Simulation summary

YPd2Al (space group P63/mmc), r2SCAN structure by LAK + Boltzmann transport with a constant mean free path (remark: the same calculation in r2SCAN missed its lab check; the mean Hall coefficient's sign depends on the scattering that is assumed) => ordinary Hall coefficient R$_{0}$ at 295 K in a weak field parallel to a (negative for electron-like carriers) -0.762 ×10⁻¹⁰ m³/C, weak-field ordinary Hall constant at 295 K for a c-axis field (positive if hole-like) -0.122 ×10⁻¹⁰ m³/C, directional mean of the ordinary Hall coefficient for ω$_{cτ}$ ≪ 1 at 295 K (R$_{H}$ < 0 for electrons) -0.549 ×10⁻¹⁰ m³/C
OH-terminated a-InGaZnO$_{4}$ with 1.7 HCl/nm² adsorbed (rearranged structure), cell area 1.16 nm² by r2SCAN+rVV10 (remark: a rebuilt layer, which a real surface needn't reach; from a provisional projection; one patch of a glass that a learned potential made) => mean ICOHP of the intact In–O back bonds before modification, for surface In bonded to 1 Cl of the added atoms -3.20 eV, mean ICOHP per intact In–O back bond in the modified surface, surface In carrying 1 added Cl -3.15 eV
wurtzite GaN with Fe on 25% of the cation sites, stress-free, one quasi-random Ga36Fe12N48 cell, single domain by r2SCAN+rVV10 (remark: not checked against measurements; the gap is narrow, which makes responses unsure; an electronic state is unsure) => 33 component of the piezoelectric stress tensor e 0.81 C/m², 31 component of the piezoelectric stress tensor e -0.42 C/m², 15 component of the piezoelectric stress tensor e -0.24 C/m², thin-film piezoelectric stress constant e31,f (clamped) -0.68 C/m²
Si$_{2}$H$_{6}$* + Br* → SiH$_{3}$SiH$_{2}$* + HBr* on the Si-terminated C49-TiSi$_{2}$(021) surface (lattice parameters a < c < b) by harmonic transition-state theory on RPBE//rev-vdW-DF2 (remark: probably too high; only an estimate, as no saddle converged) => log₁₀(k$_{1}$/s⁻¹), forward step, per site with θ = 1 for each adsorbed reactant, T = 200 °C 7.4, log₁₀(k$_{1}$/s⁻¹), forward step, per site with θ = 1 for each adsorbed reactant, T = 300 °C 8.3, log₁₀(k$_{1}$/s⁻¹), forward step, per site with θ = 1 for each adsorbed reactant, T = 400 °C 9.0, 300 °C reverse rate constant per site at unit coverages, log10(k/s⁻¹) 13.1
Ga dangling bond (backed by three N) with added OH near the interface of SiO2 on the polar faces of GaN, interface 1 (SiO$_{2}$ on Ga-polar GaN(0001)), 0.7 Å into the GaN by r²SCAN (remark: one site in one model; a metastable level in HSE06; a lower structure may be missing; the passivant also bonds to other atoms; the defect moves or rebonds away from this site; the same calculation in HSE06 missed its lab check) => (+1/0) charge transition level above the VBM of GaN 1.08 eV
an interstitial O2 molecule in amorphous In-Zn oxide (In:Zn = 1:1), charge -2, as a peroxide ion, with O bonded to Zn at 2.01 Å, In at 2.13 Å, Zn at 2.22 Å, and O bonded to In at 2.14 Å, In at 2.36 Å by r²SCAN (remark: a learned potential made the glass) => O–O bond distance 1.463 Å, highest harmonic frequency from a partial Hessian of the defect atoms only 883 cm^-1, mean QTAIM charge of those O atoms -0.70 e
diffusion of the Si self-interstitial along the Σ3 (111)[1-10] symmetric tilt grain boundary in fluorite NiSi2 by RPBE (remark: not checked against measurements) => migration barrier along [1$\bar{1}$0] 0.75 eV, migration barrier along [11$\bar{2}$] 0.75 eV
gaseous SiF3(OH), name: trifluoro(hydroxy)silane by CCSD(T)//ωB97X-D3(BJ) (remark: not checked against measurements; the ion is at best metastable) => electron affinity (adiabatic) -0.77 eV, vertical detachment energy of the anion 1.99 eV
Al replacing Si at the coincidence heterointerface of CoSi(001) in the B20 structure and the Ti-terminated (111) face of TiN, 1 solute per 1.15 nm², 6:15 surface unit cell match, twist angle 0°, TiN strain 1.5% and -2.4% by r²SCAN (remark: this method missed its lab check; an idealized interface, with no sites tried inside the TiN; the host has moments that may be an artifact; the interface was relaxed in a higher electronic state; the conductor would break within itself first) => Rice-Wang strengthening energy per solute atom (positive = strengthening, negative = embrittling), solute remaining on the CoSi surface 0.20 eV, change in work of separation per unit area, solute on the CoSi fracture surface 0.03 J/m²
gas-phase reaction SiF3Cl → SiF2Cl + F by a collision-limit estimate on PBE0-D3(BJ) (remark: not checked against measurements) => log10(k∞,max/s⁻¹) at 200 °C -52.8, log10(k∞,max/s⁻¹) at 300 °C -40.4, log10(k∞,max/s⁻¹) at 400 °C -31.7
gaseous C5Me5⁺, triplet, cation of: pentamethylcyclopentadienyl radical by PBE0-D3(BJ)//ωB97X-D3(BJ) (remark: the singlet is spin-contaminated, so the true gap is probably about twice this) => electronic energy of the singlet state with respect to the triplet state 0.16 eV
the reaction 11/6 TiSi2(s) + Ti(N(CH3)2)2Cl2(g) → 11/3 SiC(s) + 1/3 TiC(s) + 2 TiN(s) + 1/2 TiCl4(g) + 6 H2(g) by rev-vdW-DF2 (remark: this method missed its lab check, putting depositions too far uphill) => ΔE$_{rxn}$ (electronic) -4.00 eV, Gibbs reaction energy at 200 °C, all gases at 1 bar each -7.86 eV, Gibbs reaction energy at 300 °C, all gases at 1 bar each -8.39 eV, Gibbs reaction energy at 400 °C, all gases at 1 bar each -8.93 eV
exchange reaction MoO$_{2}$Br$_{2}$(g) + SiH$_{2}$I$_{2}$(g) → MoO$_{2}$BrI(g) + SiH$_{2}$BrI(g) by PBE0-D3(BJ)//ωB97X-D3(BJ) (remark: not checked against measurements) => ΔH‡(298 K) relative to separated reactants on the singlet surface 82.7 kJ mol⁻¹
RuF4* → RuF3* + F* on I-precovered, Al-terminated RuAl(100) (4.7 I/nm²), 1.07 nm² cell by optB88-vdW//rev-vdW-DF2 (remark: the same calculation in rev-vdW-DF2 missed its lab check on clean surfaces' barriers; the layer rearranges into a higher form than its reference, and a lower one may exist) => E$_{TS}$ − E$_{IS}$, with the adsorbed reactant as initial state 0.78 eV, reverse activation energy relative to the separately adsorbed products 1.66 eV, transition-state energy relative to that on the clean surface, both referenced to the gas phase 1.60 eV
hydroxylated α-Al2O3(0001), with 15.3 bridging OH per nm², Cl atom (bonded to Si; accepting 2 H bonds from O; one of 2 alike) of intact adsorbed Si2Cl6, coverage 0.73 per nm² by HSE06 ΔSCF on r2SCAN+rVV10 geometries (remark: not checked against measurements; partly dissociated, with a bond stretched by over 18%; a bond of the surface opens) => chemical shift ΔE$_{b}$ of the chlorine 2p3/2 binding energy relative to chlorine bonded to silicon in Si$_{2}$Cl$_{6}$ vapour -4.34 eV
anatase TiO2 with 1 Si for Ti in 8 formula units, (101) film at -2% biaxial strain, space group Cm by r2SCAN+rVV10 (remark: not checked against measurements) => fractional contribution of oxygen to the valence band edge 0.95, fractional contribution of titanium to the valence band edge 0.05, normalized projection of the CBM onto Ti atoms 0.97
H-covered Si(100)-(2×1) at 1 ML (one H per dimer atom), reaction Si-H* + AlEt3 → Si-AlEt2* + C2H6 (ligand exchange on a hydrogen-ended surface), surface supercell of 1.18 nm² by r2SCAN+rVV10 (remark: not checked against measurements) => energy barrier measured from the adsorbed state 0.78 eV, TS energy vs. separated reactants 0.11 eV, reverse barrier height with respect to the products in their adsorbed state 1.29 eV, maximum uphill energy along the full pathway through desorption, from any state to any later one 0.78 eV
cubic Y$_{2}$O$_{3}$ (space group Ia$\bar{3}$), F$_\text{O}$, q = -1 by r²SCAN => Y QTAIM charge (single atom, 1.9 Å from the defect centre, lower-valued of 2 site types there) 2.04 e, Y QTAIM charge (single atom, 1.9 Å from the defect centre, higher-valued of 2 site types there) 2.11 e, Bader partial charge q on one oxygen atom lying 2.7 Å from the defect center -1.46 e, average Bader charge of 3 O atoms 2.9 Å from the defect center -1.45 e, Bader partial charge q on one yttrium atom lying 3.1 Å from the defect center 2.03 e, Bader partial charge q on one yttrium atom lying 3.2 Å from the defect center 2.23 e
rutile SnO$_{2}$, Mn$_\text{Sn}$, most stable configuration of each charge state by HSE06 (remark: the supercell may bias an open shell's anisotropy; not checked against measurements) => strain derivative of the defect formation energy, dE_f/dε, for biaxial tension in the (001) plane, q = +1, E$_{F}$ at the VBM 105 meV/%, dE_f/dε (uniaxial stress ∥ [100], tensile ε > 0, q = +1, E$_{F}$ = E$_{VBM}$) 22 meV/%
4H-SiC, Hg$_\text{Si}$, Si(h) site, total magnetization 2 μ_B (q = 0) and 1 μ_B (q = -1) by DD-r2SCAN (remark: such values missed their lab check) => vertical emission energy for radiative electron capture at charge state 0 1.97 eV, optical ionization energy (vertical) for electron detrapping from charge -1 2.56 eV, vertical emission energy for radiative capture of a hole by the defect in charge state -1 0.94 eV, vertical valence-band-to-defect transition energy, initial charge 0 1.54 eV
the gas-phase dissociative ionization e⁻ + PH2(SMe) → PH(SMe) + H⁺ + 2 e⁻ by r2SCAN-D4//ωB97X-D3(BJ) (remark: not checked against measurements) => thermochemical threshold E$_{th}$(0 K) 16.58 eV
clean NiAl(110), Ti atom (bonded to 4 O, and to Ni of the surface) of intact adsorbed Ti(OMe)4, adsorption density 1.08 nm⁻² by PBEsol ΔSCF on r2SCAN+rVV10 geometries (remark: its lab check passed, but had no case like this; its calibration, in a metal, may not carry over; less sure for a transition metal in a compound) => BE(Ti 2p3/2) relative to the Fermi edge with single-line experimental calibration 455.40 eV
As dangling bond backed by one As atom, one Ga atom and one In atom near the Al$_{2}$O$_{3}$ interface with the As-terminated (001) face of In$_{0.5}$Ga$_{0.5}$As, depth 1.3 Å in In$_{0.5}$Ga$_{0.5}$As from interface 2, between its lower As-terminated (001) face and Al$_{2}$O$_{3}$ by HSE06 (remark: one site in one model; a metastable level; the defect moves or rebonds away from this site; this method failed its lab check on Si and SiC) => (+1/0) charge transition level above the VBM of In$_{0.5}$Ga$_{0.5}$As 0.00 eV, distance below the In$_{0.5}$Ga$_{0.5}$As CBM of the Fermi level at which charge states +1 and 0 have equal formation energy 0.52 eV, thermodynamic transition level ε(+1/0) relative to the valence band maximum of amorphous Al$_{2}$O$_{3}$ 3.58 eV, (+1/0) charge transition level below the CBM of amorphous Al$_{2}$O$_{3}$ 1.86 eV
dissociation of adsorbed SiBr$_{2}$N(CH$_{3}$)$_{2}$ into adsorbed N(CH$_{3}$)$_{2}$ and SiBr$_{2}$ on the Si-terminated (112) surface of tetragonal WSi$_{2}$ by r2SCAN+rVV10//rev-vdW-DF2 (remark: not checked against measurements) => ΔE$_{rxn}$ (species adsorbed separately) 0.12 eV